DFT results

When a ferroelectric Pca2_1 Hf0.5Zr0.5O2(001) film sandwiched between Mo(110) electrodes under short-circuit conditions (8 cation planes thick, ordered alloy, bcc Mo strained to fit the film, single domain, polarization counted from cubic fluorite, with Si in place of all the outermost cations at its top interface) is calculated with PBEsol on r2SCAN+rVV10 geometries (remark: not checked against measurements; an interface reacted; such voltages were far off in lab checks, mostly with the wrong sign), the built-in potential difference at zero D field (electron SBH, top minus bottom) is -0.31 V.
We ran r2SCAN+rVV10 on a ferroelectric Pca2_1 Hf0.5Zr0.5O2(111) film sandwiched between Ru(0001) electrodes under short-circuit conditions (6 cation planes thick, ordered alloy, hcp Ru strained to fit the film, abrupt single-domain model, polarization counted from cubic fluorite, with Y in place of all the outermost cations and 1/2 O removed for each outermost cation at its top interface) (remark: not checked against measurements; such voltages were far off in lab checks, mostly with the wrong sign) and found that its built-in potential difference at zero D field (electron SBH, top minus bottom) is 0.44 V.
When a short-circuited capacitor of tetragonal P4mm KNbO3(001) with TiC(001) electrodes (16 cation planes thick, ending in NbO2 below and KO above, rock-salt TiC strained to fit the film, abrupt single-domain model) is calculated with LDA on r2SCAN+rVV10 geometries (remark: not checked against measurements; the electrode is strained by up to 8.1%; sensitive to the k-mesh; carriers spilled into the film in r2SCAN+rVV10, so barriers and fields reflect a pinned band edge, not the interface; such voltages were far off in lab checks, mostly with the wrong sign), the built-in potential difference at zero D field (electron SBH, top minus bottom) is 0.12 V.
We ran PBEsol on r2SCAN+rVV10 geometries on a shorted capacitor of tetragonal (P4mm) BaTiO3 (001) between SrO-ended SrRuO3(001) electrodes (17 cation planes thick, ending in TiO2, cubic perovskite SrRuO3 strained to fit the film, abrupt single-domain model, with Hf in place of all the outermost cations at its top interface) (remark: not checked against measurements; a band edge may be pinned at the Fermi level; such voltages were far off in lab checks, mostly with the wrong sign) and found that its built-in potential difference at zero D field (electron SBH, top minus bottom) is -0.08 V.